Within DFT-PBEsol, a (10-10) slab of K2HF (R-3m) (d_slab = 6.7 Å) is found to have a conduction band minimum below the vacuum level of 1.41 eV.
The (10-10) surface of MgY2Rh3 (P-3m1) (4.0 Å film) was studied in DFT-HSE06, where its theoretical band gap Eg equals 0.00 eV.
A (11-20) slab of La3Pd2Ag (R-3c) (d_slab = 11.5 Å) was studied in vdW-DF2, where its work function Φ equals 3.08 eV.
Tl2InTiCl6 (R-3) was studied in MS-PBEl, where its highest spin moment of any atom equals 0.922 Bohr magnetons.